Simulation summary

HSE06-D3(BJ)//r2SCAN+rVV10 with a CCSD(T) cluster correction run on α-cristobalite SiO₂(101) slab with 4.9 single Si–OH groups per square nanometer of surface, reaction Ge-O-H* + AlMe3 → Ge-O-AlMe2* + CH4 (next cycle's ligand exchange; following O-H* + GeCl4 → O-GeCl3* + HCl and then O-GeCl3* + H2O → O-GeCl2(OH)* + HCl and then O-GeCl2(OH)* + H2O → O-GeCl(OH)2* + HCl and then O-GeCl(OH)2* + H2O → O-Ge(OH)3* + HCl; the grafted Ge is bonded to one O of the surface), cell area 1.63 nm² (remark: r2SCAN+rVV10 missed its lab check on barriers) finished: activation energy from the adsorbed state = 0.66 eV, E_TS relative to the separated reactants = -0.56 eV, ΔE‡_rev (adsorbed products → TS) = 1.78 eV